{"formula": "C₄N₅S₃", "sg": "P1̄, #2", "xc": "vdW-DF3-opt1", "electronic DOS in a window of about ±0.4 eV centered on the Fermi energy [states/eV per atom]": 0.185}
{"formula": "AlIn₅N₄P₂", "sg": "P3m1, #156", "case": "uniaxial strain ∥ [112̄0]: +1%", "xc": "PBEsol", "electronic DOS in a window of about ±0.4 eV centered on the Fermi energy [states/eV per atom]": 0.101, "E(ε) − E(0) [meV/atom]": 0.461, "applied uniaxial stress (σ > 0 for tension) [GPa]": 0.934}
{"formula": "Zr2Pt2Se5Te3", "sg": "Pm", "case": "-1.6% uniaxial strain along [100]", "xc": "LDA", "electronic DOS in a window of about ±0.4 eV centered on the Fermi energy [states/eV per atom]": 0.282}
{"formula": "SnTiS₂Se₂", "sg": "P3̄m1, #164", "case": "in the TiPtS₂Se₂ lattice", "xc": "v2-sregTM", "electronic DOS in a window of about ±0.4 eV centered on the Fermi energy [states/eV per atom]": 0.237}
{"formula": "MgNiAg4Si2S8", "sg": "Amm2", "xc": "r2SCAN", "electronic DOS in a window of about ±0.4 eV centered on the Fermi energy [states/eV per atom]": 0.172, "spin polarisation near the Fermi level [%]": -39.98, "maximum local spin moment [μB]": 1.373}
{"formula": "chromium indium telluride (CrInTe₄)", "sg": "P2/m, #10", "case": "uniaxial strain ∥ [010]: -4.5%", "xc": "r2SCAN", "electronic DOS in a window of about ±0.4 eV centered on the Fermi energy [states/eV per atom]": 0.416, "maximum local spin moment [μB]": 2.694}
{"formula": "Nb₃WS₇Te", "sg": "Pm, #6", "xc": "r²SCAN+rVV10", "electronic DOS in a window of about ±0.4 eV centered on the Fermi energy [states/eV per atom]": 0.539}
{"formula": "manganese ditelluride (MnTe₂)", "sg": "C2/m, #12", "xc": "BEEF-vdW", "electronic DOS in a window of about ±0.4 eV centered on the Fermi energy [states/eV per atom]": 0.634, "spin polarisation near the Fermi level [%]": 1.35, "maximum local spin moment [μB]": 3.197, "measured": "MnTe2 (pyrite, Pa-3): ordered moment 5 μB (for Mn)"}